Computed values

With r2SCAN on HSE06 geometries, we obtain for a defect pair of an Al dopant on a Ga site and a Mn dopant on a Ga site (AlGa–MnGa) in wurtzite gallium nitride (charge 0, spin 2, about Cs symmetry, nucleus: Ga with 4 N at 1.94 to 1.97 Å, 3.15 Å from the atom with the most spin, mean of 2 alike) (remark: the isotropic part lacks core polarization; in a test radical the isotropic part was over 25% off the all-electron value) a ⁶⁹Ga isotropic hyperfine coupling of 13.9 MHz and a ⁶⁹Ga anisotropic hyperfine parameter b (A∥ = a + 2b) of 0.73 MHz.
Calculations on a defect pair of a Be dopant on a Ga site and a Si dopant on a Ga site (BeGa–SiGa) in beta-gallium oxide (#12) (charge +1, spin 1/2, on the Ga site with 4 O at a mean 1.84 Å and the Ga site with 4 O at a mean 1.84 Å, about Cs symmetry, nucleus: Ga with 6 O at 1.92 to 2.08 Å, 4.2 Å from the atom with the most spin, mean of 2 alike) with hybrid DFT (HSE06) (remark: the isotropic part lacks core polarization) yield a ⁶⁹Ga isotropic hyperfine coupling of -3.16 MHz and a ⁶⁹Ga anisotropic hyperfine parameter b (A∥ = a + 2b) of 0.22 MHz.
With DD-PBE0 on HSE06 geometries, we obtain for a substitutional technetium impurity at the gallium site in zinc-blende GaP (charge -1, spin 1/2, about C3v symmetry, nucleus: Ga with 4 P at 2.34 to 2.37 Å, 3.93 Å from the atom with the most spin, mean of 3 alike) (remark: the isotropic part lacks core polarization) a ⁶⁹Ga isotropic hyperfine coupling of 256 MHz and a ⁶⁹Ga anisotropic hyperfine parameter b (A∥ = a + 2b) of 6.71 MHz.
With hybrid DFT (HSE06), we obtain for B on Ga's site next to Ga on As's site in zinc-blende GaAs (F-43m) (charge -1, spin 1/2, about Cs symmetry, nucleus: Ga with 1 B at 2.12 Å and 3 Ga at 2.43 to 2.54 Å, part of the defect and with the most spin) (remark: the isotropic part lacks core polarization) a ⁶⁹Ga isotropic hyperfine coupling of -31.4 MHz and a ⁶⁹Ga anisotropic hyperfine parameter b (A∥ = a + 2b) of 69.2 MHz.